Calculated properties

* Sn2Ru2LaCa [P4mm, No. 99], +3% biaxial strain in the (001) plane: DFT-HSE06 calculated band-gap energy 0.00 eV
* B2 InRh, +1.6% biaxial strain in the (110) plane: HISS calculated band-gap energy 0.00 eV
* bismuth oxyselenide [I4/mmm, No. 139], +1% uniaxial strain along [100], other dimensions held: DD-RSH-CAM calculated band-gap energy 0.98 eV
* Ti2GeO [R3m, No. 160]: DFT-PBEsol calculated band-gap energy 0.00 eV